Calculated properties

Formula & Symmetry & Functional & Result \\
\hline
scandium hafnium nitride Sc$_{2}$Hf$_{2}$N$_{3}$ & C2/m & DFT (r2SCAN) & second-order elastic constant C$_{11}$ 330 GPa; second-order elastic constant C$_{12}$ 87.0 GPa; second-order elastic constant C$_{13}$ 129 GPa; second-order elastic constant C$_{22}$ 359 GPa; second-order elastic constant C$_{23}$ 92.2 GPa; second-order elastic constant C$_{33}$ 397 GPa \\
AgBi2F12 & P-1 & r2SCAN+rVV10 & second-order elastic constant C$_{44}$ 12.1 GPa; second-order elastic constant C$_{55}$ 16.7 GPa; second-order elastic constant C$_{66}$ 4.5 GPa; second-order elastic constant C$_{14}$ -3.6 GPa; second-order elastic constant C$_{15}$ -3.6 GPa; second-order elastic constant C$_{16}$ 0.2 GPa \\